Computed values

compound & case & method & remark & result \\
\hline
the reaction N2H4* → 2 NH2* on Mo(321) precovered with 1.8 acac per nm² & 1.67 nm² cell, acac: acetylacetonate & harmonic transition-state theory on rev-vdW-DF2 & this method missed its lab check on clean surfaces' barriers; the layer has a lower arrangement that the search missed & log₁₀ of the forward rate constant k$_{f}$ (s⁻¹) at 200 °C 12.5; log₁₀ of the forward rate constant k$_{f}$ (s⁻¹) at 300 °C 12.7; log₁₀ of the forward rate constant k$_{f}$ (s⁻¹) at 400 °C 12.9; log10 of the site-normalized backward rate constant in s⁻¹ at unit coverages, 300 °C -18.7 \\
chlorine-assisted abstraction BH$_{3}$* + Cl* → BH$_{2}$* + HCl* on Ru(0001) precovered with 5.9 Cl per nm² & A = 1.02 nm² & harmonic transition-state theory on optB88-vdW//rev-vdW-DF2 & the same calculation in rev-vdW-DF2 missed its lab check on clean surfaces' barriers & common logarithm of the rate constant of the forward reaction in s⁻¹ per site, at 200 °C and unit coverages -5.5; common logarithm of the rate constant of the forward reaction in s⁻¹ per site, at 300 °C and unit coverages -2.3; common logarithm of the rate constant of the forward reaction in s⁻¹ per site, at 400 °C and unit coverages 0.0; log10 of the site-normalized backward rate constant in s⁻¹ at unit coverages, 300 °C 3.2 \\
surface step HI* + Cl* → HCl* + I* on an Ir(111) slab carrying 7.8 preadsorbed Cl atoms per nm² & A = 1.03 nm² & harmonic transition-state theory on rev-vdW-DF2 & this method missed its lab check on clean surfaces' barriers; the layer rearranges into a higher form than its reference, and a lower one may exist; the barrier may be too high, as the path starts above the reactants' lowest state; the search may have missed a lower arrangement of the layer & common logarithm of the rate constant of the forward reaction in s⁻¹ per site, at 200 °C and unit coverages 2.5; common logarithm of the rate constant of the forward reaction in s⁻¹ per site, at 300 °C and unit coverages 4.1; common logarithm of the rate constant of the forward reaction in s⁻¹ per site, at 400 °C and unit coverages 5.3; log10 of the site-normalized backward rate constant in s⁻¹ at unit coverages, 300 °C -3.8 \\
reaction SiH$_{4}$* + I* → SiH$_{3}$* + HI* on Si-terminated Mo$_{5}$Si$_{3}$(110) & - & harmonic transition-state theory on rev-vdW-DF2 & this method missed its lab check on barriers; the barrier may be too low, as DFT didn't follow the whole path; a much lower path may exist & common logarithm of the rate constant of the forward reaction in s⁻¹ per site, at 200 °C and unit coverages -10.5; common logarithm of the rate constant of the forward reaction in s⁻¹ per site, at 300 °C and unit coverages -6.2; common logarithm of the rate constant of the forward reaction in s⁻¹ per site, at 400 °C and unit coverages -3.2; log10 of the site-normalized backward rate constant in s⁻¹ at unit coverages, 300 °C 4.5 \\
the reaction NH3* + O* → NH2* + OH* on Si-terminated ZrSi2(021) (axes c < a < b) & - & harmonic transition-state theory on r²SCAN+rVV10//rev-vdW-DF2 & the same calculation in rev-vdW-DF2 missed its lab check on barriers & common logarithm of the rate constant of the forward reaction in s⁻¹ per site, at 200 °C and unit coverages 8.7; common logarithm of the rate constant of the forward reaction in s⁻¹ per site, at 300 °C and unit coverages 9.3; common logarithm of the rate constant of the forward reaction in s⁻¹ per site, at 400 °C and unit coverages 9.8; log10 of the site-normalized backward rate constant in s⁻¹ at unit coverages, 300 °C 3.4 \\
reaction Rh(acac)(cod)* → Rh(cyclo[CCH2CH2CHCHCH2CH2CH])(acac)* + H* on Rh(211) precovered with 7.3 CO per nm² & 1.78 nm² cell, acac: acetylacetonate, cod: 1,5-cyclooctadiene & harmonic transition-state theory on r²SCAN+rVV10//rev-vdW-DF2 & the same calculation in rev-vdW-DF2 missed its lab check on clean surfaces' barriers; the slab's lower magnetic state isn't used; may be too fast, as any rise to the separated fragments isn't counted & log₁₀ of the forward rate constant k$_{f}$ (s⁻¹) at 200 °C 6.1; log₁₀ of the forward rate constant k$_{f}$ (s⁻¹) at 300 °C 7.2; log₁₀ of the forward rate constant k$_{f}$ (s⁻¹) at 400 °C 8.0; log₁₀ of the reaction probability per gas-surface collision at 300 °C, without blocking by the layer 0.0 \\
reaction C2H4* → 2 CH2* on Al/Cu-terminated θ-CuAl2(101) & - & harmonic transition-state theory on optB88-vdW//rev-vdW-DF2 & the same calculation in rev-vdW-DF2 missed its lab check on barriers; the saddle has no imaginary mode on a rigid slab & log₁₀ of the forward rate constant k$_{f}$ (s⁻¹) at 200 °C 3.3; log₁₀ of the forward rate constant k$_{f}$ (s⁻¹) at 300 °C 5.0; log₁₀ of the forward rate constant k$_{f}$ (s⁻¹) at 400 °C 6.2; log10 of the site-normalized backward rate constant in s⁻¹ at unit coverages, 300 °C 7.4; log10 of the reactive sticking probability at 300 °C -6.9 \\
AlH$_{2}$Cl* → AlH$_{2}$* + Cl* on D0₂₃-ZrAl$_{3}$(110), Al-terminated & - & harmonic transition-state theory on r²SCAN+rVV10//rev-vdW-DF2 & the same calculation in rev-vdW-DF2 missed its lab check on barriers & log₁₀ of the forward rate constant k$_{f}$ (s⁻¹) at 200 °C 8.5; log₁₀ of the forward rate constant k$_{f}$ (s⁻¹) at 300 °C 9.3; log₁₀ of the forward rate constant k$_{f}$ (s⁻¹) at 400 °C 9.8; log10 of the site-normalized backward rate constant in s⁻¹ at unit coverages, 300 °C 10.7; log10 of the reactive sticking probability at 300 °C 0.0 \\